Computed values

Within HISS, the (110) L21 TiPd₂Al surface (slab thickness = 10.9 Å) is found to have a workfunction of 4.22 eV.
Within r2SCAN+D3(BJ)-ATM+SOC, the (001) Sc₆Ru₅Ge surface in #71 (slab thickness = 6.7 Å) is found to have an average DOS within approximately ±0.2 eV of the Fermi level of 1.081 states/eV per atom.
Within DFT (LDA), a two-dimensional structure of KPb₂C₂O₆F in #194 (2-layer stack) is found to have a hole eff. mass (directional harmonic avg.) of 1.843 m_e.
Substitutional bromine on the sulfur site (Br_S) (site 3 of 3) in a sheet of N₂S₃Cl₂ (1 of 15 replaced) was studied in SCAN+rVV10 (remark: doubtful), where its electron affinity equals 5.03 eV.
Within PET-OMat-S (machine-learned potential), ordered NbPdSi₀.₇₅Ge₀.₂₅ in #6 is found to have a transverse acoustic velocity vT in polycrystalline form of 3.043 km s⁻¹ and a Debye temperature ΘD from the average sound velocity of 406.4 K.
Within DFT-PBEsol, a thin (112̄0)-oriented layer of SrAgCu (about 11 Å thick, with cadmium in place of the outermost silver) is found to have a workfunction of 3.43 eV.
MgPd₅Al₄ in #123 was studied in DFT-r2SCAN, where its average volume per atom equals 14.5 Å³/atom.
Sc substituting for Ti in Zr3TiWSi3 in P-6c2 (1 in 4) was studied in DFT-r2SCAN, where its average DOS within approximately ±0.4 eV of the Fermi level equals 0.556 states/eV per atom.
The (100) surface of AgCuAl2Se4 in I-42m (8.4 Å film) was studied in DFT-HSE06, where its theoretical band gap Eg equals 1.51 eV.
Within r2SCAN+D3(BJ), Sb substituting for Ge (next to 6 Se) in SnGeSSe3 in P3m1 (1 in 6) (remark: doubtful) is found to have a total spin magnetic moment of the cell of 0.212 μB and a max. atomic spin moment ms of 0.026 μB.
Within DFT (LDA), La₃Zn₈GaIn₃ in #1 (distant pair) is found to have an average DOS within approximately ±0.4 eV of the Fermi level of 0.410 states/eV per atom.
the (112̄0) LaNiCuGa surface in #160 (slab thickness = 6.3 Å) was studied in DFT-PBEsol, where its γ_surf equals 1.34 J m⁻².
A neutral Fe-on-La antisite in LaTi2FeO6 in R3 (40-atom cell) was studied in DFT-r2SCAN, where its mean radial shift ⟨Δr⟩ of the defect's first neighbours (negative if inward) equals -0.329 angstrom and its largest displacement of a host atom equals 0.330 angstrom.
In₄SbTe₃ in #139 was studied in v2-sregTM, where its average DOS within approximately ±0.4 eV of the Fermi level equals 0.356 states/eV per atom.
VMo in #59 was studied in DFT-r2SCAN, where its average DOS within approximately ±0.4 eV of the Fermi level equals 0.829 states/eV per atom.
the (101̄0) Sc₃IrRh₂Sn₃ surface in #189 (slab thickness = 6.4 Å) was studied in TM (remark: doubtful: it includes the strain energy of another functional's geometry), where its γ_surf equals 1.77 J m⁻².
Within DFT-HSE06, Mg₃Zn₄S₂Se₅ in #160 is found to have a theoretical largest spacing between adjacent energy levels near the Fermi level of 2.666 eV and a theoretical gap between the highest occupied and lowest unoccupied levels of 2.666 eV.
Within DFT-HSE06, a neutral silver vacancy defect (v_Ag) in LaAgOSe in #129 (32-site supercell, all Δμ = 0 relative to the elemental phases) (remark: doubtful: it includes the strain energy of another functional's geometry) is found to have a formation energy E_f of 1.09 eV.
ordered Rb₀.₅K₀.₅SbS₂ in #5 was studied in r2SCAN+D3(BJ), where its electron band mass equals 0.51 m_e.
Within HISS, ordered Cd₀.₂₅Zn₀.₇₅Se₀.₅Te₀.₅ in #156 is found to have a theoretical band gap Eg of 1.17 eV.
Hf3Cu in P4/mmm was studied in PET-OMat-S (machine-learned potential), where its average volume per atom equals 19.5 Å³/atom.
A neutral Co vacancy (7-fold site) in Ta4Co5Sb5 in I-4 (28-atom cell) was studied in DFT-r2SCAN, where its mean radial shift ⟨Δr⟩ of the defect's first neighbours (negative if inward) equals -0.056 angstrom and its largest displacement of a host atom equals 0.100 angstrom.
CaIrAl₆ in #123 was studied in DFT (LDA), where its average DOS within approximately ±0.4 eV of the Fermi level equals 0.366 states/eV per atom.
A sheet of TaSn2S4Se2 in Cm (1 layer) was studied in HSE06+D3(BJ), where its average DOS within approximately ±0.2 eV of the Fermi level equals 0.157 states/eV per atom.